Relaxed structures from a DFT study of gaseous SbH(iPr)2; name: hydridodiisopropylantimony

They can include metastable forms and fragments. An ion may have rearranged or come apart. Learned potentials proposed many of the starting structures.

The neutral form of SbH(iPr)2 (6 C, 15 H and 1 Sb atoms, singlet), relaxed in ωB97X-D3(BJ):
22
pbc="F F F"
Sb 1.269 -0.642 0.08
H 2.039 0.81 0.555
C -0.978 -0.632 -1.952
C 0.202 0.258 -1.563
C 1.162 0.484 -2.731
H -1.535 -0.206 -2.805
H -1.691 -0.76 -1.121
H -0.636 -1.638 -2.254
H -0.173 1.231 -1.211
H 1.587 -0.469 -3.09
H 2.003 1.139 -2.449
H 0.644 0.956 -3.585
C 0.361 -0.768 2.952
C -0.268 -0.477 1.587
C -1 0.863 1.572
H -0.402 -0.762 3.75
H 1.113 -0.003 3.211
H 0.863 -1.749 2.974
H -0.983 -1.284 1.35
H -1.519 1.044 0.619
H -0.298 1.698 1.735
H -1.759 0.904 2.374

The cation of SbH(iPr)2 (6 C, 15 H and 1 Sb atoms, charge +1, doublet), relaxed in ωB97X-D3(BJ):
22
pbc="F F F"
Sb 1.041 -0.463 0.107
H 2.176 0.573 0.803
C -0.889 -0.236 -2.203
C 0.306 0.528 -1.641
C 1.436 0.761 -2.639
H -1.326 0.339 -3.034
H -1.684 -0.39 -1.456
H -0.59 -1.218 -2.603
H -0.019 1.489 -1.201
H 1.808 -0.186 -3.059
H 2.284 1.307 -2.195
H 1.055 1.368 -3.476
C 0.173 -1.236 2.898
C -0.461 -0.717 1.611
C -1.136 0.65 1.75
H -0.611 -1.345 3.664
H 0.925 -0.535 3.294
H 0.645 -2.221 2.763
H -1.159 -1.456 1.191
H -1.616 0.987 0.819
H -0.431 1.427 2.09
H -1.927 0.574 2.516

The anion of SbH(iPr)2 (6 C, 15 H and 1 Sb atoms, charge -1, doublet), relaxed in ωB97X-D3(BJ):
22
pbc="F F F"
Sb 0.21 -0.867 -0.014
H 1.217 0.527 0.341
C -0.88 -0.683 -2.958
C -0.076 0.211 -2.028
C 1.29 0.562 -2.6
H -1.051 -0.227 -3.956
H -1.866 -0.928 -2.524
H -0.358 -1.645 -3.124
H -0.64 1.135 -1.807
H 1.882 -0.354 -2.789
H 1.87 1.182 -1.895
H 1.227 1.115 -3.563
C 0.776 -0.593 3.062
C -0.452 -0.517 2.163
C -1.195 0.799 2.333
H 0.54 -0.403 4.132
H 1.522 0.164 2.754
H 1.268 -1.579 2.998
H -1.13 -1.366 2.367
H -2.097 0.837 1.698
H -0.55 1.645 2.028
H -1.508 0.985 3.384

The neutral form of Sb(iPr)2 (6 C, 14 H and 1 Sb atoms, doublet), relaxed in ωB97X-D3(BJ):
21
pbc="F F F"
Sb -0.449 1.447 0.218
C -0.62 -0.865 -1.813
C 0.203 0.399 -1.56
C 0.161 1.356 -2.754
H -0.541 -1.585 -0.984
H -1.689 -0.624 -1.946
H -0.281 -1.377 -2.731
H 1.252 0.114 -1.372
H 0.776 2.255 -2.583
H 0.533 0.865 -3.67
H -0.87 1.694 -2.958
C -0.65 0.24 2.996
C -0.261 -0.218 1.588
C 1.141 -0.831 1.556
H 0.037 1.02 3.365
H -1.67 0.657 3.025
H -0.611 -0.6 3.711
H -0.991 -0.972 1.246
H 1.401 -1.221 0.559
H 1.907 -0.088 1.834
H 1.22 -1.669 2.271

The cation of Sb(iPr)2 (6 C, 14 H and 1 Sb atoms, charge +1, singlet), relaxed in ωB97X-D3(BJ):
21
pbc="F F F"
Sb 0.113 1.159 0.407
C -1.241 0.583 -2.03
C 0.156 0.222 -1.495
C 1.292 0.727 -2.382
H -2.056 0.173 -1.409
H -1.383 1.675 -2.12
H -1.371 0.17 -3.044
H 0.225 -0.866 -1.341
H 2.282 0.457 -1.983
H 1.208 0.284 -3.388
H 1.259 1.822 -2.503
C -1.087 -0.319 2.869
C -0.419 -0.548 1.521
C 1.097 -0.833 1.573
H -0.592 0.482 3.442
H -2.145 -0.047 2.747
H -1.046 -1.239 3.475
H -0.939 -1.294 0.905
H 1.402 -1.684 0.951
H 1.782 0.018 1.2
H 1.462 -0.94 2.605

The anion of Sb(iPr)2 (6 C, 14 H and 1 Sb atoms, charge -1, singlet), relaxed in ωB97X-D3(BJ):
21
pbc="F F F"
Sb -0.511 1.494 0.198
C -0.551 -0.893 -1.836
C 0.23 0.39 -1.558
C 0.197 1.317 -2.772
H -0.507 -1.591 -0.983
H -1.617 -0.663 -2.011
H -0.164 -1.432 -2.728
H 1.284 0.126 -1.358
H 0.796 2.228 -2.598
H 0.587 0.822 -3.686
H -0.837 1.642 -2.987
C -0.726 0.239 2.98
C -0.294 -0.205 1.583
C 1.12 -0.782 1.612
H -0.08 1.058 3.345
H -1.763 0.616 2.978
H -0.665 -0.587 3.718
H -0.99 -0.994 1.244
H 1.436 -1.143 0.619
H 1.845 -0.007 1.919
H 1.208 -1.635 2.321
